CdHgBr2I2 (P-4m2), +1.5% biaxial strain in the (001) plane / PBE+D3(BJ) / lowest zone-center optical phonon frequency (negative if imaginary): 13.34 cm^-1
hexagonal ordered In0.5Ga0.5S (P-6m2) / PBE+D4 / lowest zone-center optical phonon frequency (negative if imaginary): 40.99 cm^-1
tetragonal ordered Si0.5Ge0.5 (I-4m2) / RPBE / lowest zone-center optical phonon frequency (negative if imaginary): 84.77 cm^-1
tetragonal Th3Ge2 (P4/mbm), -0.75% biaxial strain parallel to (001) / PET-OMat-S (machine-learned potential) / lowest zone-center optical phonon frequency (negative if imaginary): 60.76 cm^-1